Simulation summary

When the NiFe2(103) surface (I4/mmm) is calculated with DFT-PBEsol, the work function φ is 5.06 eV.